First-principles data

crystal	space group	case	method	remark	substitutional energy [eV]
monoclinic TiSi2	C2/c, monoclinic	Al(Si) center (12-fold site), substituted fraction x = 1/20	SevenNet-0 (machine-learned potential)	-	0.3
tetragonal LaPd2Ge2	I4/mmm, tetragonal	Sr(La) center, substituted fraction x = 1/5	rVV10	doubtful: it includes the strain energy of another functional's geometry	0.7
GaAs	P3m1	Fe substituting for Ga, 1 in 18	DFT (PBEsol)	doubtful	1.8
Ti2Cu	I4/mmm	Mo substituting for Ti, 1 in 18	DFT (PBEsol)	-	0.9
trigonal Ta2W2Se5Te3	P3m1, trigonal	P(Se) center (site 2 of 5), substituted fraction x = 1/15	PBE+D3(BJ)	-	1.4
rhombohedral MgPbSn2O6	R3, rhombohedral	Cl(O) center (3-fold site), substituted fraction x = 1/18	SevenNet-l3i5 (machine-learned potential)	-	2.2
AgSnSe2	R-3m	Sb substituting for Sn, 1 in 7	PET-OMat-S (machine-learned potential)	-	0.4
trigonal CuNiS2	P3m1, trigonal	Mn(Ni) center (site 3 of 3), substituted fraction x = 1/9	PET-OMat-S (machine-learned potential)	-	-0.4
trigonal RuCoNiGe6	P3m1, trigonal	As(Ge) center (next to 1 Co, 6 Ge and 3 Ru), substituted fraction x = 1/24	DFT (PBE)	-	-0.1
NbRu3	P4/mmm	Ni substituting for Ru (site 2 of 2), under -1.6% of biaxial strain in the (001) plane, 1 in 24	r2SCAN meta-GGA	-	-0.3
β-Li3PO4	-	Si(P) center, substituted fraction x = 1/4	DFT (PBE)	-	1.9
Al5As4Sb	R3m	Ge substituting for Al (site 1 of 5), 1 in 20	DFT (PBEsol)	-	1.4